Calculated properties

gaseous NbOBr3⁻, doublet, anion of: tribromooxoniobium by ωB97X-D3(BJ) -> Nb–O distance 1.692 Å, distance from central Nb to ligand Br 2.534 Å, smallest ∠(Br–Nb–Br) 98 deg, largest ∠Br–Nb–Br 111 deg, narrowest Br–Nb–O angle 109 deg, largest Br–Nb–O bond angle 117 deg
gaseous Nb(O)H⁺, doublet, cation of: hydridooxoniobium by ωB97X-D3(BJ) -> Nb–O distance 1.634 Å, Nb–H distance 1.723 Å, hydrogen–niobium–oxygen angle 100 deg